Simulation summary

When a (100) film of ZrAu2 (about 7 Å thick, with Ag for the outermost Au) is calculated with DFT-LDA, the density of states within about 0.2 eV of the Fermi level is 1.010 states/eV per atom.
We ran GGA-PBEsol on the (100) surface of LaZnSi [I-4m2] (6.3 Å film) and found that its surface energy is 1.37 J/m².
When manganese incorporated on the nickel sublattice (next to 1 Pd and 6 Te) in CoPdNi$_{2}$Te$_{6}$ [R3] (1 in 6) is calculated with GGA-PBEsol, the lattice constant a is 6.779 Å, the lattice constant c is 15.95 Å, the mean distance from the doped site to its 7 nearest neighbours is 2.651 Å and the change in volume per atom is 0.704 %.
When boron incorporated on the carbon sublattice in Mn$_{3}$SnC [Pm$\bar{3}$m] (1 in 7) is calculated with HSE03, the net spin moment of the cell is 64.79 μB and the largest spin moment on one atom is 3.023 μB.
We ran r²SCAN on the (10-11) surface of Ca4Se3 [R-3m] (10.6 Å film) and found that its mean distance to the nearest neighbour is 2.823 Å and its shortest distance between two atoms is 2.700 Å.
We ran EV93 on N substituting for S (site 4 of 4) in In3GaS4Te2 [Cm] (1 in 12) and found that its density of states within about 0.4 eV of the Fermi level is 0.149 states/eV per atom.
When SnSb$_{2}$Te$_{4}$ [R$\bar{3}$m] is calculated with rVV10, the calculated gap between filled and empty levels is 0.108 eV.
We ran GGA-PBEsol on Y$_{2}$LuAu$_{5}$ [Amm2] and found that its bulk modulus is 101 GPa.
When cadmium incorporated on the silver sublattice (site 2 of 2) in PtAgO$_{2}$ [P2/m] (1 in 6) is calculated with HSE, the calculated widest gap near the Fermi level is 1.412 eV and the calculated gap between filled and empty levels is 0.000 eV.
We ran HSE on Si substituting for In (8-fold site) in Ca3Zn8In3 [C2/m] (1 in 6) and found that its density of states within about 0.4 eV of the Fermi level is 0.324 states/eV per atom.
When oxygen incorporated on the nitrogen sublattice (site 1 of 2) in Ta$_{4}$CN$_{3}$ [P$\bar{6}$m2] (1 in 12) is calculated with HSE, the density of states within about 0.4 eV of the Fermi level is 0.222 states/eV per atom.
When aluminum incorporated on the gallium sublattice in Sc$_{5}$Pt$_{4}$Ga [P4/mmm] (1 in 4) is calculated with N12 (remark: doubtful: it includes the strain energy of another functional's geometry), the substitution energy is 0.43 eV.